Computed values

crystal & symmetry & case & experiment & method & remark & result \\
\hline
half-Heusler LuNiBi & #216 & -1.5% biaxial strain in the (001) plane & - & DFT-PBEsol & - & density 11.99 g cm⁻³; average nearest-neighbour interatomic distance 2.710 Å; min. Lu–1NN distance 2.710 Å; distance from lutetium to the furthest atom in its first coordination sphere 2.710 Å; relative change in the (001) interplanar spacing 0.825 % \\
Mg$_{2}$YPO$_{6}$ & #9 & - & - & MACE-MPA-0 (machine-learned potential) & - & arithmetic mean of the Voigt and Reuss shear moduli 38.05 GPa; Young's modulus (Voigt–Reuss–Hill average) 101.7 GPa; ν$_{H}$ 0.336; isotropic aggregate V$_{P}$ 6.433 km s⁻¹; shear sound speed (polycrystalline) 3.194 km s⁻¹; θ$_{D}$ from elastic constants 469.1 K \\
GeSiN$_{2}$O & #8 & -1% biaxial strain in the (001) plane & - & HSE03 & - & calculated smallest direct gap 5.221 eV \\
DyNi9P2 & I41/amd, No. 141 & - & - & DFT-PBE & - & volume per atom 12.0 A^3/atom \\
CdHgZn2S4 & P3m1 & -3% biaxial strain in the (0001) plane & - & DFT-PBEsol & - & hole effective mass m$_{h}$* harmonically averaged over directions 0.263 m_0 \\
Sc$_{4}$Ir$_{7}$Co & #12 & +0.8% uniaxial strain along [001] & - & DFT-r2SCAN & doubtful: it includes the strain energy of another functional's geometry & strain energy -0.366 meV atom⁻¹ \\
ordered Sc$_{0.5}$Ga$_{0.5}$N & #156 & - & - & SevenNet-0 (machine-learned potential) & - & volume per atom 13.3 A^3/atom \\
zinc-blende GeC & - & - & - & PBE0@PBE & - & calculated smallest direct gap 5.248 eV \\
ZrSiS & #129 & -2.4% biaxial strain in the (001) plane & - & DFT-PBEsol & - & relative change in the (001) interplanar spacing 1.850 % \\
HfZrTi$_{2}$Ge$_{4}$Si$_{4}$ & #5 & +2.4% uniaxial strain along [100] & - & CHGNet 0.3.0 (machine-learned potential) & - & volume per atom 16.6 A^3/atom \\
ScSbSeTe$_{2}$ & - & two-dimensional structure, on the lattice of AsSbSeTe2 & - & rSCAN & - & calculated smallest direct gap 1.343 eV \\
Cu$_{2}$OSe & #115 & - & - & MACE-MPA-0 (machine-learned potential) & - & volume per atom 15.4 A^3/atom \\
zinc-blende InP & - & -1.2% biaxial strain in the (001) plane & unstrained InP (zincblende, F-43m): electron mass 0.08 m_e (298 K) & DFT-PBEsol & - & CBM effective mass 0.05 m_0 \\
ordered W$_{0.5}$Mo$_{0.5}$N & #194 & -1.5% uniaxial strain along [0001] & - & DFT-PBEsol & - & calculated E$_{g}$ 0.00 eV \\
Sr$_{6}$SiGeO$_{2}$ & #44 & - & - & HSE06@PBE & - & calculated smallest direct gap 0.642 eV \\
Mg$_{2}$CdZn$_{2}$Se$_{5}$ & #44 & - & - & vdW-DF-C09 & - & formation energy from the elements -0.85 eV/atom \\
ReSSe & #164 & - & - & DFT (LDA) & - & average DOS within approximately ±0.2 eV of the Fermi level 0.605 states/eV per atom \\
SnS$_{2}$ & - & two-dimensional structure & - & DFT (LDA) & - & E$_{vac}$ − E$_{CBM}$ 5.40 eV \\
GaAlNAs & Pmm2 & on the lattice of GaAlNP & - & DFT-r2SCAN & - & average DOS within approximately ±0.2 eV of the Fermi level 0.108 states/eV per atom \\
Sc3GaN4 & C2/m & - & - & DFT-PBEsol & - & calculated E$_{g}$ 0.48 eV \\
PbSrSn2O6 & Fm-3m & - & - & PW91 & - & ν$_{H}$ 0.260; isotropic aggregate V$_{P}$ 5.954 km s⁻¹; shear sound speed (polycrystalline) 3.392 km s⁻¹; θ$_{D}$ from elastic constants 466.5 K \\
B2 ZrCu & - & - & ZrCu (amorphous): shear modulus 31.3 GPa, Young's modulus 85.3 GPa (293 K) & DFT-PBE & - & mean Fermi velocity ⟨v$_{F}$⟩ 3.044 10⁵ m/s; spin polarization near the Fermi level -9.98 %; arithmetic mean of the Voigt and Reuss shear moduli 29.10 GPa; Young's modulus (Voigt–Reuss–Hill average) 81.02 GPa; c$_{11}$ 143.9 GPa; c$_{12}$ 115.6 GPa \\
ordered Hf$_{0.5}$Ti$_{0.5}$N & #12 & - & - & DFT-PBEsol & - & formation energy from the elements -1.94 eV/atom \\
Ta$_{3}$WVC$_{5}$ & #44 & - & - & PET-MAD-S 1.6 (machine-learned potential) & - & formation energy from the elements -0.51 eV/atom \\
CdCo$_{2}$O$_{3}$ & #8 & - & - & CHGNet 0.3.0 (machine-learned potential) & without LO-TO splitting & ω$_{max}$(Γ) 415 cm⁻¹ \\
ordered Sn$_{0.5}$Si$_{0.5}$O$_{2}$ & #3 & - & - & MACE-MPA-0 (machine-learned potential) & without LO-TO splitting & ω$_{max}$(Γ) 1002 cm⁻¹ \\
TiSn$_{2}$S$_{3}$Se$_{3}$ & - & two-dimensional structure, -0.5% uniaxial strain along a shortest lattice vector & - & PET-MAD-S 1.6+D3(BJ) (machine-learned potential) & - & strain energy 0.140 meV atom⁻¹; uniaxial stress as force per unit width (positive for tension) -0.278 N/m \\
ScCdInO4 & R3m & - & - & SevenNet-0 (machine-learned potential) & without LO-TO splitting & ω$_{max}$(Γ) 533 cm⁻¹ \\
wurtzite GaAs & - & - & GaAs (F-43m): band gap 1.42 eV (298 K, direct) & DFT-PBE & - & calculated E$_{g}$ 0.39 eV \\
CaSn$_{3}$Se$_{2}$S$_{2}$ & #123 & -1% biaxial strain in the (001) plane & - & PET-OMAD-S (machine-learned potential) & - & volume per atom 24.4 A^3/atom \\
BaSrTi$_{2}$O$_{6}$ & #99 & - & - & DFT-PBEsol & doubtful & hole effective mass m$_{h}$* harmonically averaged over directions 1.148 m_0 \\
Be$_{4}$TeO$_{7}$ & #216 & -1.5% biaxial strain in the (111) plane & - & DFT-PBEsol & - & CBM effective mass 0.32 m_0 \\